Computed values

## Nb2SC (Imm2), (0 1 0) facet, 7.9 Å film
BLYP results
density of states within about 0.2 eV of the Fermi level: 0.693 states/eV per atom